Calculated properties

| formula | symmetry | system | method | remark | result |
|---|---|---|---|---|---|
| Mg3PtAu2 | P4/mmm | - | PBEsol | - | elastic constant C33 125.3 GPa; elastic constant C44 67.68 GPa; Poisson's ratio (Hill average) 0.341 |
| Ba3NiO4 | R-3c | Se at the O position (Se_O) (next to 6 Ba), sublattice concentration 1/16 | r2SCAN+rVV10 | - | net spin moment of the cell 8 μB; largest spin moment on one atom 1.438 μB |
| MgCu2V2O8 | C2/m | F at the O position (F_O) (next to 2 Cu and 1 V), sublattice concentration 1/16 | HSE06 | not the ground state | net spin moment of the cell 3 μB; largest spin moment on one atom 0.741 μB |
| half-Heusler VRuSb(110) | - | 10.6 Å thick | HSE06 | - | theoretical band gap 0.51 eV |
| H4CuBO4Cl | P4/n | neutral vacant Cu site (Va_Cu), 44-site supercell | r2SCAN | - | net spin moment of the cell 5 μB; largest spin moment on one atom 0.995 μB |
| Ca2La3Sn3 | P63/mcm | - | optPBE-vdW | - | density of states within about 0.4 eV of the Fermi level 0.560 states/eV per atom |
| Y2NiAl4Si2 | C2/m | - | SG4 | - | density of states within about 0.4 eV of the Fermi level 0.335 states/eV per atom |
| CaPbHf2O6 | Imm2 | Sr at the Ca position (Sr_Ca), sublattice concentration 1/4 | PBEsol0 | - | theoretical widest gap near the Fermi level 5.185 eV; theoretical gap between filled and empty levels 5.185 eV |
| HfVGa | P4/nmm | - | HSE06 | - | density of states within about 0.2 eV of the Fermi level 0.623 states/eV per atom |
| Cu2GeSeTe2(100) | Imm2 | 8.5 Å thick | r2SCAN | doubtful | density of states within about 0.2 eV of the Fermi level 0.291 states/eV per atom |
| Ti4CuGaN2 | P-6m2 | neutral vacant Ti site (Va_Ti) (site 1 of 2), 32-site supercell | WC | - | density of states within about 0.4 eV of the Fermi level 0.598 states/eV per atom |
| Mg4CdTe5(11-20) | R3m | 4.6 Å thick | PBEsol | - | ionization potential 5.83 eV |
| Nb2S5 | C2/c | - | r2SCAN | - | mean electron effective mass 0.26 electron masses |
| CaLa2Zn3 | P4/mmm | - | r2SCAN+SOC | - | density of states within about 0.4 eV of the Fermi level 0.774 states/eV per atom |
| TaPtSe2Te2 | Pm | ultrathin sheet, 2-layer-thick film | r2SCAN | doubtful | work function 4.55 eV |
| Na3Bi | P-3c1 | Ge at the Bi position (Ge_Bi), sublattice concentration 1/6 | r2SCAN+D3(BJ)-ATM | - | net spin moment of the cell 1 μB |